Computed values

bare Ru(0001), reaction Ru(tmm)(CO)3 → Ru(tmm)(CO)2* + CO* (Ru(tmm)(CO)3 = tricarbonyl(trimethylenemethane)ruthenium) at a full inhibitor layer of pyridine (bound by pyridine → pyridine*; 2.5 per nm²), 1.57 nm² cell, gas at 10 Pa
functional: transition-state theory on optB88-vdW//r2SCAN+rVV10
remark: not checked against measurements; from a constrained structure, not a true saddle; the inhibitors move aside, over an unknown barrier; the top may be a constrained point on the way into the layer; with estimated vibrations
log₁₀ of the net reaction rate per surface site (s⁻¹) at 150 °C, side reactions ignored: -9.7
log₁₀ of the net reaction rate per surface site (s⁻¹) at 250 °C, side reactions ignored: -8.2
log₁₀ of the net reaction rate per surface site (s⁻¹) at 350 °C, side reactions ignored: -7.6

amorphous Si3N4 with 4.3 NH2 and 4.3 NH per nm², reaction N-H* + Hf(NMe2)4 → N-Hf(NMe2)3* + HNMe2 (Hf(NMe2)4 = tetrakis(dimethylamido)hafnium) at a full inhibitor layer of benzotriazole (bound by benzotriazole + NH2* → C6H4N3* + NH3; 3.4 per nm²), less one molecule per cell,, 1.16 nm² cell, gas at 10 Pa
functional: transition-state theory on optB88-vdW//r2SCAN+rVV10
remark: not checked against measurements; its edge-sharing tetrahedra may be unusually reactive; one patch of a glass that a learned potential made; the slab has a lower form; with estimated vibrations
log₁₀ of the net reaction rate per surface site (s⁻¹) at 150 °C, side reactions ignored: -11.7
log₁₀ of the net reaction rate per surface site (s⁻¹) at 250 °C, side reactions ignored: -10.5
log₁₀ of the net reaction rate per surface site (s⁻¹) at 350 °C, side reactions ignored: -9.9

bare Co(0001), reaction [C6H5N]H* + Ru(EtCp)2 → [C6H5N]Ru(EtCp)* + EtCpH (Ru(EtCp)2 = bis(ethylcyclopentadienyl)ruthenium) at a full inhibitor layer of aniline (bound by aniline → C6H6N* + ½ H2; 2.0 per nm²), less one molecule per cell,, 1.47 nm² cell, gas at 10 Pa
functional: transition-state theory on optB88-vdW//r2SCAN+rVV10
remark: not checked against measurements; with estimated vibrations
log₁₀ of the net reaction rate per surface site (s⁻¹) at 150 °C, side reactions ignored: -12.9
log₁₀ of the net reaction rate per surface site (s⁻¹) at 250 °C, side reactions ignored: -10.7
log₁₀ of the net reaction rate per surface site (s⁻¹) at 350 °C, side reactions ignored: -9.1

SiOCH model surface of methylated a-SiO2 (2.8 Si-CH3/nm², 1.4 OH/nm²), reaction O-H* + Ru(tmm)(CO)3 → O-Ru(CO)3(tmm·H)* (Ru(tmm)(CO)3 = tricarbonyl(trimethylenemethane)ruthenium) at a full inhibitor layer of benzoic acid (bound by PhCOOH + OH* → C7H5O2* + H2O; 0.7 per nm²), cell footprint 1.45 nm², gas pressure set to 10 Pa
functional: transition-state theory on ωB97M-V//r2SCAN+rVV10
remark: not checked against measurements; one patch of a glass that a learned potential made; the product can fall back, so it assumes a further step that takes 1 s; the slab may have a lower form; with estimated vibrations
log₁₀ of the net reaction rate per surface site (s⁻¹) at 150 °C, side reactions ignored: -18.5
log₁₀ of the net reaction rate per surface site (s⁻¹) at 250 °C, side reactions ignored: -17.4
log₁₀ of the net reaction rate per surface site (s⁻¹) at 350 °C, side reactions ignored: -16.8